Calculated properties

## Mg3Zn3Ga2 (space group Cmcm, orthorhombic), (010) surface plane, 10.2 Å film
WC results
work function: 3.28 eV

## Y2Ni2Sn (space group Immm, orthorhombic), (010) surface plane, 11.1 Å film
DFT (LDA) results
work function: 4.09 eV

## Cu2GaAsSe4 (space group I-42m), (100) surface, 11.4 Å film
DFT (r2SCAN) results
work function: 5.75 eV

## AgZn4 (space group I4/m, tetragonal), (110) surface plane, 4.3 Å film
r2SCAN+D3(BJ)-ATM results
work function: 4.27 eV

## Ti3TaIn2 (space group P4/mmm, tetragonal), (110) surface plane, 4.6 Å film
DFT (r2SCAN) results
work function: 4.25 eV

## Rh5Zn, slab cut parallel to the (101) plane, about 10 Å thick ({331} on the underlying cubic axes)
DFT (LDA) results
work function: 4.79 eV

## Co3Zn (space group P-6m2, hexagonal), (11-20) surface plane, 6.3 Å film
DFT (PBEsol) results
work function: 4.40 eV

## Ti2RuCoSi2 (space group Pmn21, orthorhombic), (100) surface plane, 7.6 Å film
mTASK results
work function: 3.88 eV